Calculated properties

Task: estimate the r²SCAN result for an interstitial H atom (H<sub>i</sub>) in Pd<sub>5</sub>Si in C2/m.
Answer: binding energy of a single interstitial H atom -0.06 eV, effective volume of one added hydrogen atom 3.8 Å3 and change in the cell's net magnetic moment due to a single hydrogen interstitial 0.00 μ_B

Q: What does r²SCAN give for Fe2Pd in Fd-3m?
A: The formation energy per atom is -0.01 eV per atom.

Q: What does PBEsol give for Al<sub>6</sub>Co<sub>5</sub> in Immm?
A: The modulus of elasticity in shear is 107 GPa and the Young's modulus of elasticity is 265 GPa.

Q: What does r²SCAN give for MgB<sub>2</sub>C<sub>2</sub> in Pmmn?
A: The volume is 9.9 Å3/atom.

Q: What does r²SCAN give for a Ti<sub>7</sub>Pb<sub>24</sub>SiO<sub>40</sub>(110) slab in P1 (remark: perhaps lowered by a distortion)?
A: The surface formation energy is 0.54 J/m².

Q: What does the study of a defect (r2SCAN, against HSE06's band edges, with one trapped carrier's self-interaction removed) give for Ga on Al's site in AlTaO4 in Pbcn?
A: The energy of formation of the defect with the Fermi energy at the gap centre, in the growth limit that favours it is 0.30 eV and the mid-gap defect formation energy minimised over sites and allowed chemical potentials is 0.30 eV.

Task: estimate the r²SCAN result for an interstitial Cu atom (Cu<sub>i</sub>) in Ti<sub>3</sub>N<sub>2</sub> in R-3c (remark: with the framework broken).
Answer: binding energy of a single interstitial Cu atom -3.23 eV

Task: estimate the r2SCAN+U result for Fe<sub>2</sub>GeO<sub>5</sub> in P-1.
Answer: volume 11.1 Å3/atom

Q: What does r2SCAN+U give for HfMn<sub>7</sub>Li<sub>16</sub>Te<sub>8</sub>O<sub>48</sub> in R3?
A: The modulus of elasticity in shear is 114 GPa and the Young's modulus of elasticity is 275 GPa.

Q: What does a fit to the RPA's screening (on r2SCAN's bands) give for chlorotrifluoromethane (CClF<sub>3</sub>) in Cmc2<sub>1</sub>?
A: The screening wavenumber is 1.40 Å⁻¹.

Q: What does r²SCAN give for Zr<sub>5</sub>Hf<sub>3</sub>N<sub>8</sub> in R-3m?
A: The crystal density is 9.63 g/cm³, the formation energy with respect to competing phases is 41 meV/atom, the cohesive energy per atom is 7.29 eV per atom and the density of states at the Fermi level is 0.30 per eV per atom.

Q: What does HSEsol give for Zn8GaSi7Sb16 in I-4?
A: The crystal density is 5.29 g/cm³ and the formation energy with respect to competing phases is 47 meV/atom.